- gas-phase dissociative ionization e⁻ + Ta(NtBu)(NMe2)2 → Ta(NtBu)(NMe2)⁺ + NMe2 + 2 e⁻: r²SCAN-D4//ωB97X-D3(BJ) (remark: not checked against measurements) thermochemical threshold energy at 0 K 9.73 eV
- clean Ru(0001), reaction Ru(chd)(CO)3 → C9H7O3Ru* + H* (by C-H scission; Ru(chd)(CO)3 = tricarbonyl(1,3-cyclohexadiene)ruthenium) at a full inhibitor layer of 3-hexyne (bound by hexyne → C6H9* + ½ H2; 3.2 per nm²), 1.57 nm² supercell, gas pressure 10 Pa: transition-state theory on optB88-vdW//r²SCAN+rVV10 (remark: not checked against measurements; an unconfirmed saddle; the inhibitors move aside, over an unknown barrier; with estimated vibrations) log10 of the rate constant of the reaction from the adsorbed state in s⁻¹ (250 °C) -8.8
- CH2CHC adsorbed on Rh(111): rev-vdW-DF2 shortest bond from adsorbate C to surface Rh 1.97 Å, longest C-C bond length within the adsorbate 1.48 Å, C-H bond length within the adsorbate 1.10 Å
- Ti2AlC (space group P63/mmc, hexagonal), V_C–O complex, O neighboring 6 Ti, incl. C vacancy formation, μ_O from H2O with H2 as product, μ_C from pure C: r2SCAN meta-GGA (remark: not checked against measurements) solution energy (without zero-point energy) -1.14 eV, solution energy (with zero-point energy) -1.36 eV
- gas-phase dissociative electron attachment e⁻ + PH(iPr) → P(iPr) + H⁻: B2GP-PLYP-D3(BJ)//ωB97X-D3(BJ) (remark: not checked against measurements) thermochemical threshold energy at 0 K 2.64 eV
- Al3Ti (space group I4/mmm, tetragonal), vacant Ti site, tetragonal D0_22-ordered, space group I4/mmm (No. 139): r²SCAN + dilute-defect thermodynamics (remark: not checked against measurements) effective formation energy at low temperature (stoichiometric crystal) 1.45 eV
- α-Al2O3 (space group R-3c), Cd on Al's site, net spin 2 μB at charge +1 and 1 μB at charge 0: HISS (remark: such values missed their lab check) emission width at 0 K (electron capture at charge +1) 0.58 eV
- dissociative (e,2e) reaction of gas-phase ScOCl leading to neutral ScCl and the O⁺ ion: CCSD(T)//ωB97X-D3(BJ) (remark: not checked against measurements; a ground state's spin is unsure) thermochemical threshold energy at 0 K 20.61 eV